LiCrTcO4 (space group Imm2) / r²SCAN / formation enthalpy -2.10 eV/atom
Ta2Mn3Ni (space group P4/mmm, no. 123) / r²SCAN / cell volume per atom 14.7 Å3/atom
HfFeRu2 (space group Fm-3m, no. 225) / r²SCAN / maximum local magnetic moment 3.40 μB / magnetization 0.83 T / abs(P(EF)) 57 % / energy of the lowest non-ferromagnetic order relative to the ferromagnetic state 11 meV per magnetic atom
Na2NiO2 (space group Immm, no. 71) / r2SCAN+rVV10 / formation enthalpy -1.40 eV/atom
V3MoO8 (space group Cmmm, no. 65) / r²SCAN / formation enthalpy -2.50 eV/atom
K4LaPtSi3 (space group Pmmn, no. 59) / r²SCAN / calculated density 2.71 g cm⁻³ / E_hull (compound itself excluded from the hull) 71 meV atom⁻¹ / cohesive energy of the solid 3.45 eV/atom / density of states at the Fermi level 0.46 per eV per atom
Sr2BN2Cl (space group R-3m, no. 166) / PBE / calculated Eg^dir 2.92 eV
CaFe3Ti4O12 (space group Im-3) / PBE / calculated density 4.65 g cm⁻³ / E_hull (compound itself excluded from the hull) 118 meV atom⁻¹ / cohesive energy of the solid 6.14 eV/atom
NaInSn3 (space group P2/m, no. 10) / r²SCAN / calculated density 5.02 g cm⁻³ / cohesive energy of the solid 2.75 eV/atom / density of states at the Fermi level 0.03 per eV per atom
TlNbSe3 (space group P63mc, no. 186) / HSE06 / calculated band gap Eg 0.00 eV
SrNBr (space group C2/m, no. 12) / r²SCAN / cell volume per atom 26.0 Å3/atom
Sr2MnPtO6 (space group Fm-3m, no. 225) / r2SCAN+U / formation enthalpy -2.08 eV/atom
half-Heusler MnIrSb / r²SCAN (remark: the magnetic order is undecided) / maximum local magnetic moment 3.80 μB / magnetization 0.70 T / abs(P(EF)) 17 % / energy of the lowest non-ferromagnetic order relative to the ferromagnetic state 1 meV per magnetic atom [experiment: saturation moment per atom = 1.27 μB (C1_b half-Heusler)]
Mn5FeC3 (space group Cm, no. 8) / r²SCAN / calculated density 6.66 g cm⁻³ / E_hull (compound itself excluded from the hull) 47 meV atom⁻¹ / cohesive energy of the solid 4.87 eV/atom / density of states at the Fermi level 0.58 per eV per atom
SrTi(PO4)2 (space group C2/m, no. 12) / G0W0@r2SCAN / calculated minimum direct gap minus fundamental gap from G0W0, excluding exciton binding 0.02 eV
tetragonal LaVO4 (space group I41/amd), temperature: 1200 / PET-MAD corrected by r2SCAN, by classical dynamics / average linear CTE (300–1200 K, MD with a DFT-corrected MLIP) 5.7 ×10⁻⁶ K⁻¹
enargite-type Cu3PS4 / r²SCAN / compression modulus 88 GPa
C3PO2 (space group P1, no. 1) / r²SCAN / net spin moment 0.00 μ_B/atom
EuCuSn (space group P63/mmc, no. 194) / r2SCAN+rVV10 / formation enthalpy -0.51 eV/atom
RbKTbNbO5 (space group P4/nmm) / r²SCAN / formation enthalpy -2.87 eV/atom
RbTaF6 (space group P63/mmc) / HSE06 / calculated band gap Eg 8.72 eV
U2Co3Al (space group P63/mmc, no. 194) / r²SCAN / cell volume per atom 14.6 Å3/atom
Nb2V3Ir (space group P63/mmc, no. 194) / r²SCAN / calculated density 9.67 g cm⁻³ / E_hull (compound itself excluded from the hull) 1 meV atom⁻¹ / cohesive energy of the solid 6.04 eV/atom / density of states at the Fermi level 0.89 per eV per atom
AlPO4 (space group P31, no. 144), temperature: 1200 / PET-MAD corrected by r2SCAN, by heating in classical dynamics / transition temperature Ttr for the first symmetry change of the mean structure (MD, DFT-corrected interatomic potential) 188 K